At the transition-state theory on optB88-vdW//r²SCAN+rVV10 level, the reaction Ru(tmm)(CO)3 → Ru(tmm)(CO)2* + CO* (Ru(tmm)(CO)3 = tricarbonyl(trimethylenemethane)ruthenium) at a full inhibitor layer of pinacolborane (bound by HBpin → HBpin*; 2.2 per nm²), less one molecule per cell, on clean TiN(100) (surface cell area 1.78 nm², p = 10 Pa) (remark: not checked against measurements; an unconfirmed saddle; its electronic state is in doubt; the inhibitors move aside, over an unknown barrier; with estimated vibrations) shows an Arrhenius activation energy of the reaction from the adsorbed state at 250 °C of 0.56 eV, a log10 of the rate constant from the adsorbed state in s⁻¹ at 250 °C of 7.7, a base-10 logarithm of the reverse rate coefficient in s⁻¹ at 250 °C of 3.8 and a log10 of the forward turnover frequency in s⁻¹ at 250 °C, neglecting the reverse reaction of 4.1.

According to ωB97M-V//r²SCAN+rVV10, the reaction O-H* + AlH3(NMe3) → O-AlH2(NMe3)* + H2 (AlH3(NMe3) = trihydrido(trimethylamine)aluminium) on amorphous SiO2 film surface with an areal OH density of 4.1/nm² (surface cell area 1.45 nm²) (remark: not checked against measurements; one patch of a glass that a learned potential made; the slab has a lower form) has an energy of the adsorbed products relative to the separated reactants of -2.30 eV, a reaction energy from the separated reactants to the separated products of -2.21 eV and an E_des of the gaseous product of 0.08 eV.

At the transition-state theory on rev-vdW-DF2//r²SCAN+rVV10 level, the reaction MoO2Cl2 → MoO2Cl* + Cl* at a full inhibitor layer of (dimethylamino)trimethylsilane (bound by SiMe3(NMe2) → SiC5H14N* + ½ H2; 1.9 per nm²) on bare Cu(110) slab (surface cell area 1.08 nm², p = 10 Pa) (remark: not checked against measurements; from a constrained structure, not a true saddle; the top may be a constrained point on the way into the layer; with estimated vibrations) shows an Arrhenius activation energy of the reaction from the adsorbed state at 400 °C of 1.54 eV, a log10 of the rate constant from the adsorbed state in s⁻¹ at 400 °C of 2.0, a base-10 logarithm of the reverse rate coefficient in s⁻¹ at 400 °C of 1.2 and a log10 of the forward turnover frequency in s⁻¹ at 400 °C, neglecting the reverse reaction of -2.0.

According to RPBE//r²SCAN+rVV10, the reaction Ru(tmm)(CO)3 → Ru(CO)3* + tmm* (Ru(tmm)(CO)3 = tricarbonyl(trimethylenemethane)ruthenium) on clean NiAl(110) (surface cell area 0.92 nm²) (remark: not checked against measurements) has a ΔE, separated reactants → adsorbed products, annealed surface of 0.07 eV.

At the transition-state theory on r²SCAN+rVV10 level, HfCl4 adsorbed on a full inhibitor layer of aniline (bound by aniline → C6H6N* + ½ H2; 3.3 per nm²), less one molecule per cell, on bare Ru(10-10) slab (surface cell area 0.92 nm², p = 10 Pa) (remark: not checked against measurements; r2SCAN+rVV10's magnetism here may be an artefact; with estimated vibrations) shows a log10 of the equilibrium fractional coverage of the molecular (non-dissociated) precursor state at 250 °C, ignoring its reactions of 0.0.

At the transition-state theory on r²SCAN+rVV10 level, the reaction O-H* + Hf(NO3)4 → O-Hf(NO3)3* + HNO3 at a full inhibitor layer of bis(dimethylamino)dimethylsilane (bound by SiMe2(NMe2)2 + H* → SiC4H12N* + C2H7N; 1.7 per nm²) on amorphous HfO2 with 6.7 OH per nm² (1.19 nm² cell, gas at 10 Pa) (remark: not checked against measurements; an unconfirmed saddle; one patch of a glass that a learned potential made; with estimated vibrations) shows a base-10 logarithm of the reverse rate coefficient in s⁻¹ at 250 °C of 10.3 and a log10 of the probability of reaction per gas-surface collision at 250 °C of 0.0.

At the rev-vdW-DF2//r²SCAN+rVV10 level, the reaction AlEt3 → AlEt2* + Et* (AlEt3 = triethylaluminium) at a full inhibitor layer of butanethiol (bound by BuSH → C4H9S* + ½ H2; 6.1 per nm²) on bare W(110) (1.48 nm² cell) (remark: not checked against measurements; from a constrained structure, not a true saddle) shows an apparent activation energy relative to the separated reactants of 4.63 eV, an activation barrier from the adsorbed state of 5.09 eV and a transition-state energy difference between the inhibited and uninhibited surfaces (inhibited − uninhibited, each at its best site) of 6.89 eV.

At the transition-state theory on rev-vdW-DF2//r²SCAN+rVV10 level, the reaction Si-H* + Hf(NEtMe)4 → Si-NEtMe* + HfH(NEtMe)3 (Hf(NEtMe)4 = tetrakis(ethylmethylamido)hafnium) on H-terminated Si0.5Ge0.5(100)-(2×1) (one H per dimer atom) (surface cell area 1.22 nm², p = 10 Pa) (remark: this method missed its lab check on sticking probabilities; a lower path may exist; crowded by its periodic images; one random arrangement of the alloy; with estimated vibrations) shows a log10 of the rate constant from the adsorbed state in s⁻¹ at 250 °C of 4.0.

At the transition-state theory on optB88-vdW//r²SCAN+rVV10 level, the reaction Hf(NMe2)4 → C8H23HfN4* + H* (by C-H scission; Hf(NMe2)4 = tetrakis(dimethylamido)hafnium) at a full inhibitor layer of aniline (bound by aniline → C6H6N* + H*; 2.7 per nm²), less one molecule per cell, on pristine NiSi(010) in the Pnma setting, where b is the smallest lattice parameter (surface cell area 1.13 nm², p = 10 Pa) (remark: not checked against measurements; an unconfirmed saddle; the slab has a lower form; with estimated vibrations) shows a log10 of the rate constant from the adsorbed state in s⁻¹ at 250 °C of -6.2.

At the transition-state theory on HSE06-D3(BJ)//r²SCAN+rVV10 level, Mo(CO)6 adsorbed on GaN(0001) surface terminated by OH on three quarters of the top Ga and by H2O on the remaining quarter (surface cell area 1.05 nm²) (remark: not checked against measurements; the polar slab has an unscreened field; the slab has a lower form) shows a lg(k_des/s⁻¹), molecular desorption, T = 150 °C of 12.3.

According to r²SCAN+rVV10, the reaction O-H* + Ru(C6H6)(chd) → O-Ru(chd)(C6H6·H)* (Ru(C6H6)(chd) = (benzene)(1,3-cyclohexadiene)ruthenium) on β-Si3N4(0001) with 6.0 OH and 6.0 NH per nm² (1.50 nm² cell) (remark: this method missed its lab check on barriers; a lower path may exist; the slab has a lower form) has an activation barrier from the adsorbed state of 1.57 eV and an apparent activation energy relative to the separated reactants of 0.80 eV.

According to r²SCAN+rVV10, bis(cyclopentadienyl)ruthenium adsorbed on Si(110), with one H on each top Si atom (1.25 nm² cell) has an adsorption-induced dipole moment per cell, positive if its positive end points away from the surface of 0.07 e Å, a ΔE_ZPE of adsorption of 0.01 eV and an adsorption entropy from harmonic vibrational frequencies at 250 °C and 1 bar of -155 J/(mol K).

According to transition-state theory on HSE06-D3(BJ)//r²SCAN+rVV10, the reaction MoO2Br* + H2 → MoHO2* + HBr on amorphous Al2O3 with 7.2 OH per square nanometre, following O-H* + MoO2Br2 → O-MoO2Br* + HBr (surface cell area 1.11 nm², p = 10 Pa) (remark: not checked against measurements; one patch of a glass that a learned potential made; the slab has a lower form) has an Arrhenius activation energy of the reaction from the adsorbed state at 250 °C of 1.59 eV, a log10 of the rate constant from the adsorbed state in s⁻¹ at 250 °C of -4.6, a base-10 logarithm of the reverse rate coefficient in s⁻¹ at 250 °C of 6.7, an Arrhenius activation energy for desorption of the gaseous product at 250 °C of 0.31 eV, a log10 of the rate coefficient for desorption of the gaseous product in s⁻¹ at 250 °C of 11.3 and a log10 of the probability of reaction per gas-surface collision at 250 °C of -17.4.

At the optB88-vdW//r²SCAN+rVV10 level, tetrakis(dimethylamido)hafnium adsorbed on a full inhibitor layer of aniline (bound by aniline → C6H6N* + ½ H2; 3.9 per nm²), less one molecule per cell, on O-precovered Mo(110) (θ = 0.5 ML, threefold hollows, 2×1 structure) (surface cell area 1.82 nm²) (remark: not checked against measurements) shows a molecular ΔE_ads (negative for binding) of -1.12 eV.

At the transition-state theory on r²SCAN+rVV10 level, (1-ethyl-1,4-cyclohexadiene)(ethylbenzene)ruthenium adsorbed on 4H-SiC(0001) slab with every top-layer silicon atom terminated by one hydrogen atom (surface cell area 0.98 nm²) (remark: not checked against measurements; crowded by its periodic images; on the hexagonally stacked one of this polytype's two terraces) shows an Arrhenius Ea for molecular desorption at 250 °C of 0.63 eV, a log10 of the prefactor of molecular desorption in s⁻¹ at 250 °C of 17.8, a lg(k_des/s⁻¹), molecular desorption, T = 150 °C of 10.4, a lg(k_des/s⁻¹), molecular desorption, T = 250 °C of 11.8 and a lg(k_des/s⁻¹), molecular desorption, T = 350 °C of 12.8.

At the rev-vdW-DF2//r²SCAN+rVV10 level, the reaction [C4H9S]* + MoO2Cl2 → Cl* + [C4H9S]MoO2Cl at a full inhibitor layer of butanethiol (bound by BuSH → C4H9S* + ½ H2; 7.0 per nm²) on bare Rh(111) slab (surface cell area 0.99 nm²) (remark: not checked against measurements; a lower path may exist; an inhibitor lifts off the surface, over an unknown barrier; from a constrained structure, not a true saddle; includes a rearrangement of the surface; its electronic state is in doubt; r2SCAN+rVV10's magnetism here may be an artefact) shows an apparent activation energy relative to the separated reactants of 4.66 eV and an activation barrier from the adsorbed state of 5.08 eV.

At the transition-state theory on optB88-vdW//r²SCAN+rVV10 level, the reaction N-H* + Ru(PhEt)(Et-chd) → N-Ru(PhEt)(Et-chd·H)* (Ru(PhEt)(Et-chd) = (1-ethyl-1,4-cyclohexadiene)(ethylbenzene)ruthenium) on amorphous Si2N2O with 1.7 NH2, 3.4 OH and 3.4 NH per nm² (1.18 nm² cell, gas at 10 Pa) (remark: r2SCAN+rVV10 missed its lab check on sticking probabilities; a lower path may exist; its edge-sharing tetrahedra may be unusually reactive; one patch of a glass that a learned potential made; the slab has a lower form; with estimated vibrations) shows a log10 of the rate constant from the adsorbed state in s⁻¹ at 250 °C of -4.2.

At the HSE06-D3(BJ)//r²SCAN+rVV10 level, the reaction Ru(EtCp)* + H2 → RuH* + EtCpH on amorphous MoO3 with 4.1 OH per nm² (a model of molybdenum's native oxide), carrying the product of O-H* + Ru(EtCp)2 → O-Ru(EtCp)* + EtCpH (1.46 nm² cell) (remark: not checked against measurements; one patch of a glass that a learned potential made) shows a reaction energy from the separated reactants to the separated products of 2.46 eV.

According to transition-state theory on optB88-vdW//r²SCAN+rVV10, H2 adsorbed on Cu2O(100) with 5.6 μ-OH/nm² (a copper native-oxide model) bearing the O-WCl4* product of O-H* + WCl5 → O-WCl4* + HCl (surface cell area 1.43 nm², p = 10 Pa) (remark: not checked against measurements) has a log10 of the equilibrium fractional coverage of the molecular (non-dissociated) precursor state at 250 °C, ignoring its reactions of -10.7.

According to transition-state theory on HSE06-D3(BJ)//r²SCAN+rVV10, the reaction O-H* + HfCp2Me2 → O-Hf(C5H5)2Me* + CH4 (HfCp2Me2 = bis(cyclopentadienyl)dimethylhafnium) on wz-CoO(0001) with 5.7 bridging OH nm⁻², as a model of the native oxide on cobalt (surface cell area 1.40 nm², p = 10 Pa) (remark: r2SCAN+rVV10 missed its lab check on sticking probabilities; an approximate top, which may be no true saddle; the saddle covers only part of the step) has a base-10 logarithm of the per-site net rate in s⁻¹ at 150 °C, assuming no competing reactions of 0.8, a base-10 logarithm of the per-site net rate in s⁻¹ at 250 °C, assuming no competing reactions of 0.2, a base-10 logarithm of the per-site net rate in s⁻¹ at 350 °C, assuming no competing reactions of -0.2 and a base-10 logarithm of the per-site net rate in s⁻¹ at 450 °C, assuming no competing reactions of -0.5.

According to r²SCAN+rVV10, the reaction Ru(dmbd)(CO)3 → Ru(dmbd)(CO)2* + CO* (Ru(dmbd)(CO)3 = tricarbonyl(2,3-dimethylbutadiene)ruthenium) on bare W-terminated (0001) WC (surface cell area 0.88 nm²) (remark: this method missed its lab check on barriers; a lower path may exist; other bonds change too) has an activation barrier from the adsorbed state of 0.84 eV and an apparent activation energy relative to the separated reactants of -4.78 eV.

According to rev-vdW-DF2//r²SCAN+rVV10, the reaction O-H* + Ru(EtCp)2 → O-Ru(EtCp)* + EtCpH (Ru(EtCp)2 = bis(ethylcyclopentadienyl)ruthenium) on hydroxylated wurtzite ZnO(0001), with 5.6 bridging OH per nm² (1.08 nm² cell) (remark: r2SCAN+rVV10 missed its lab check on barriers; a higher saddle may lie on the way; the polar slab has an unscreened field) has an activation barrier from the adsorbed state of 1.87 eV and an apparent activation energy relative to the separated reactants of 1.02 eV.

At the r²SCAN+rVV10 level, bis(acetylacetonato)dicarbonylruthenium adsorbed on amorphous TiO2 film surface with an areal OH density of 4.1/nm² (surface cell area 1.46 nm²) (remark: a lower, reacted state exists; one patch of a glass that a learned potential made) shows an adsorption-induced dipole moment per cell, positive if its positive end points away from the surface of 0.32 e Å, a ΔE_ZPE of adsorption of 0.06 eV and an adsorption entropy from harmonic vibrational frequencies at 250 °C and 1 bar of -238 J/(mol K).

According to transition-state theory on r²SCAN+rVV10, the reaction Mo(PhEt)* + H2 → MoH(PhEt·H)* on amorphous WO3 with 4.1 OH per nm² (a model of tungsten's native oxide), carrying the product of Mo(PhEt)2 → Mo(PhEt)* + PhEt (surface cell area 1.46 nm², p = 10 Pa) (remark: not checked against measurements; a higher saddle may lie on the way; a lower path may exist; one patch of a glass that a learned potential made; the precursor's own reaction is doubtful; with estimated vibrations) has a log10(A / s⁻¹) for the reaction from the adsorbed state at 250 °C of 12.6 and a log10 of the rate constant from the adsorbed state in s⁻¹ at 250 °C of 5.7.